Calculated properties

Compound	Space group	System	Method	Calculated band gap [eV]
Hf$_{3}$S$_{4}$Se$_{2}$	P-3m1	under biaxial strain of +2% in the (0001) plane	DFT-HSE06	1.1
ordered InSe$_{0.75}$S$_{0.25}$	P3m1	-	GW (G₀W₀@PBE)	1.0
GeSb$_{2}$Te$_{4}$	R-3m	under biaxial strain of +2.4% in the (0001) plane	DFT-r2SCAN	0.0
TlNbS3	Pnma	-	LAK	0.8